DFT results

RPBE//rev-vdW-DF2 run on *AlCl₂ → *AlCl + *Cl over Mo(321) finished: activation barrier from the adsorbed reactant = 0.09 eV
rev-vdW-DF2 run on the reaction Ru(chd)(CO)3* → Ru(CO)3* + chd* on Ru(10-15), chd: 1,3-cyclohexadiene (remark: this method missed its lab check; it probably has a faster way to split; DFT didn't follow the whole path) finished: activation barrier from the adsorbed reactant = 0.79 eV, energy of the transition state relative to the gas-phase reactant = -3.28 eV